crystal & case & method & remark & result \\
\hline
amorphous In-Ga-Zn-O (In:Ga:Zn = 2:1:2) & 91 O atoms, sample 6, generated by quenching, no defect introduced & LAK on r2SCAN geometries & such values missed their lab check; a learned potential made the glass & mean size of the quadrupole coupling C_Q of ¹⁷O (over all) 3.13 MHz; mean size of the quadrupole coupling C_Q of ¹⁷O (over the 39 bonded to 3 metals) 4.16 MHz; mean size of the quadrupole coupling C_Q of ¹⁷O (over the 52 bonded to 4 metals) 2.36 MHz \\
amorphous In-Ga oxide (In:Ga = 1:5) & 108 O atoms, defect-free, quenched sample 3 & LAK on r2SCAN geometries & such values missed their lab check; a learned potential made the glass & mean size of the quadrupole coupling C_Q of ¹⁷O (over all) 4.87 MHz; mean size of the quadrupole coupling C_Q of ¹⁷O (over the 3 bonded to 2 metals) 5.24 MHz; mean size of the quadrupole coupling C_Q of ¹⁷O (over the 97 bonded to 3 metals) 5.02 MHz; mean size of the quadrupole coupling C_Q of ¹⁷O (over the 8 bonded to 4 metals) 2.87 MHz \\
amorphous In-Ga-Zn-O (In:Ga:Zn = 10:1:1) & 105 O atoms, sample 5, generated by quenching, no defect introduced & LAK on r2SCAN geometries & such values missed their lab check; a learned potential made the glass & mean size of the quadrupole coupling C_Q of ¹⁷O (over all) 3.09 MHz; mean size of the quadrupole coupling C_Q of ¹⁷O (over the 40 bonded to 3 metals) 4.14 MHz; mean size of the quadrupole coupling C_Q of ¹⁷O (over the 64 bonded to 4 metals) 2.44 MHz \\
amorphous In-Ga-Zn-O (In:Ga:Zn = 5:1:6) & 90 O atoms, sample 7, generated by quenching, no defect introduced & LAK on r2SCAN geometries & such values missed their lab check; a learned potential made the glass & mean size of the quadrupole coupling C_Q of ¹⁷O (over all) 2.85 MHz; mean size of the quadrupole coupling C_Q of ¹⁷O (over the 20 bonded to 3 metals) 4.10 MHz; mean size of the quadrupole coupling C_Q of ¹⁷O (over the 69 bonded to 4 metals) 2.51 MHz \\
a-GaZnO (Ga:Zn = 1:1) & 90 O atoms, sample 6, generated by quenching, no defect introduced & r2SCAN with semicore states & such values missed their lab check; a learned potential made the glass & mean size of the quadrupole coupling C_Q of ¹⁷O (over all) 4.33 MHz; mean size of the quadrupole coupling C_Q of ¹⁷O (over the 66 bonded to 3 metals) 4.92 MHz; mean size of the quadrupole coupling C_Q of ¹⁷O (over the 24 bonded to 4 metals) 2.73 MHz \\
amorphous In-Ga-Zn-O (In:Ga:Zn = 1:2:1) & 99 O atoms, sample 5, generated by quenching, no defect introduced & r2SCAN with semicore states & such values missed their lab check; a learned potential made the glass & mean size of the quadrupole coupling C_Q of ¹⁷O (over all) 4.12 MHz; mean size of the quadrupole coupling C_Q of ¹⁷O (over the 65 bonded to 3 metals) 4.90 MHz; mean size of the quadrupole coupling C_Q of ¹⁷O (over the 33 bonded to 4 metals) 2.54 MHz \\
amorphous Ga-Zn oxide (Ga:Zn = 1:2) & 84 O atoms, defect-free, quenched sample 7 & r2SCAN with semicore states & such values missed their lab check; a learned potential made the glass & mean size of the quadrupole coupling C_Q of ¹⁷O (over all) 3.87 MHz; mean size of the quadrupole coupling C_Q of ¹⁷O (over the 48 bonded to 3 metals) 4.65 MHz; mean size of the quadrupole coupling C_Q of ¹⁷O (over the 36 bonded to 4 metals) 2.84 MHz \\
a-GaZnO (Ga:Zn = 1:5) & 78 O atoms, sample 7, generated by quenching, no defect introduced & r2SCAN with semicore states & such values missed their lab check; a learned potential made the glass & mean size of the quadrupole coupling C_Q of ¹⁷O (over all) 3.06 MHz; mean size of the quadrupole coupling C_Q of ¹⁷O (over the 23 bonded to 3 metals) 4.32 MHz; mean size of the quadrupole coupling C_Q of ¹⁷O (over the 52 bonded to 4 metals) 2.53 MHz; mean size of the quadrupole coupling C_Q of ¹⁷O (over the 3 bonded to 5 metals) 2.61 MHz \\